DFT results

- K2MgZnAu2Se4 (C222): MS1 (remark: doubtful: the cell and its end members may not have kept one structure) ΔH_mix relative to KMgAuSe2 (P2/c) and KZnAuSe2 (P2/c) 7.349 meV/atom